Computed values

1. Mg3WO6 (R-3): r²SCAN+U magnetic moment 0.00 μB per atom
2. Co2FeGa (Fm-3m), (110) surface: r2SCAN work function 4.69 eV
3. LiLaNdSbO6 (P-1): r2SCAN formation energy -2.85 eV per atom
4. CrVO3 (R3c): r²SCAN+U free path beyond which half of the heat is carried at 300 K by the Boltzmann equation in r2SCAN+U 62.7 nm, share of the heat-carrying phonons' scattering that is by four-phonon collisions at 300 K by the Boltzmann equation in r2SCAN+U 2.0 %
5. Mg5Ga2 (pentamagnesium digallide) (Ibam): LDA magnetic moment 0.00 μB per atom
6. V5GeSi2 (I4/mcm): r2SCAN formation energy -0.53 eV per atom
7. CdSiSb2 (I-42d): r²SCAN+rVV10 lattice thermal conductivity along a at 300 K by the Boltzmann equation in r2SCAN 6.05 W/(m K), lattice thermal conductivity along b at 300 K by the Boltzmann equation in r2SCAN 6.05 W/(m K), lattice thermal conductivity along c at 300 K by the Boltzmann equation in r2SCAN 5.50 W/(m K), free path beyond which half of the heat is carried at 300 K by the Boltzmann equation in r2SCAN 168.7 nm, mean lattice thermal conductivity with one isotope of each element at 300 K by the Boltzmann equation in r2SCAN 5.96 W/(m K), share of the heat-carrying phonons' scattering that is by four-phonon collisions at 300 K by the Boltzmann equation in r2SCAN 20.6 %
8. NdScO3 (Pnma): r2SCAN lattice thermal conductivity along a at 300 K by the Boltzmann equation in r2SCAN 4.96 W/(m K), lattice thermal conductivity along b at 300 K by the Boltzmann equation in r2SCAN 5.09 W/(m K), lattice thermal conductivity along c at 300 K by the Boltzmann equation in r2SCAN 5.58 W/(m K), free path beyond which half of the heat is carried at 300 K by the Boltzmann equation in r2SCAN 77.0 nm, mean lattice thermal conductivity with one isotope of each element at 300 K by the Boltzmann equation in r2SCAN 5.25 W/(m K), share of the heat-carrying phonons' scattering that is by four-phonon collisions at 300 K by the Boltzmann equation in r2SCAN 9.6 %
9. Ti4CuO2 (P21/m), NM calculation: r2SCAN volume 12.2 Å³ per atom
10. ScVB4 (P6/mmm): r2SCAN magnetic moment 0.00 μB per atom
11. α-quartz-type beryllium fluoride: r²SCAN+U lattice thermal conductivity along a at 300 K by the Boltzmann equation in r2SCAN+U 2.36 W/(m K), lattice thermal conductivity along b at 300 K by the Boltzmann equation in r2SCAN+U 2.36 W/(m K), lattice thermal conductivity along c at 300 K by the Boltzmann equation in r2SCAN+U 3.57 W/(m K), lattice thermal conductivity in its best direction at 300 K by the Boltzmann equation in r2SCAN+U 3.57 W/(m K), free path beyond which half of the heat is carried at 300 K by the Boltzmann equation in r2SCAN+U 2.4 nm, mean lattice thermal conductivity with one isotope of each element at 300 K by the Boltzmann equation in r2SCAN+U 2.77 W/(m K)
12. BiCuO2 (P21/m): HSE06 with spin-orbit coupling where it matters electron effective mass 0.50 electron masses